DFT results

AlN, C$_\text{N}$-S$_\text{N}$, charge +1, spin 1/2, about Cs symmetry, nucleus: Al with 2 N at 1.84 Å, 1 C at 1.94 Å and 1 S at 2.30 Å, 1.94 Å from the atom with the most spin by r2SCAN on HSE06 geometries => e²qQ/h of ²⁷Al 18.2 MHz, local spin population from Voronoi analysis 0.035 electrons
otherwise H-covered Si(001)-2×1 with rebonded SB steps, reaction PH2C(CH3)3(g) → PH2* + C(CH3)3* (dissociative adsorption) at two neighbouring rebonded atoms at a step's foot (bare Si and bare Si), 4.73 nm² cell by r2SCAN+rVV10 => ZPE shift of the initial-state adsorption energy (before reaction) 0.04 eV, zero-point correction to ΔE$_{rxn}$, from the separated reactants to the product -0.01 eV
NH$_{2}$/NH-terminated β-Si$_{3}$N$_{4}$(0001) (6.0 and 6.0 nm⁻², respectively), etch step (*N)HfF3 + HCl(g) → *NH + HfClF3(g) (HCl breaking the last Hf-N back bond; once the site has reacted with 2 HF; Hf in place of the reacting Si atom; the site also has a dative bond to *NH2), 1.50 nm² cell by HSE06-D3(BJ)//r2SCAN+rVV10 (remark: not checked against measurements) => ΔE (separated reactants → separated products) 0.77 eV, energy of reaction from the isolated reactants to the adsorbed products, without desorption -1.50 eV, energy change on desorption of the gaseous product 2.27 eV
a-In–Ga–Zn–O with cation ratio In:Ga:Zn = 2:1:3, Zn atom (bonded to 4 O at 1.95 to 2.02 Å), defect-free, quenched sample 4 by LAK on r2SCAN geometries (remark: such values missed their lab check; a learned potential made the glass) => QCC C_Q for Zn-67 13.7 MHz